Calculated properties

Crystal & Symmetry & System & Functional & Remark & Classical barrier to electron trapping by the defect in charge state +1, from configuration-coordinate curves [eV] \\
\hline
monoclinic HfO2 & P21/c & Sr on Hf's site, net spin 1 μB at charge +1 and 0 μB at charge 0, in a metastable form at charge 0 & HSE06 & such barriers missed their lab check, and real ones can be far lower & 1.63 \\